compound & system & theory & remark & enthalpy at 298 K relative to the separated reactants [kJ/mol] \\
\hline
product complex for the gas-phase ligand-exchange reaction WF6 + GeH4 → WHF5 + GeH3F & singlet spin state & r2SCAN-D4//ωB97X-D3(BJ) & not checked against measurements & 89.6 \\
encounter complex in the gas-phase protolytic reaction of NbF5 with CH3CH2OH yielding Nb(CH3CH2O)F4 and HF & singlet spin state & PBE0-D3(BJ)//ωB97X-D3(BJ) & not checked against measurements & -89.8 \\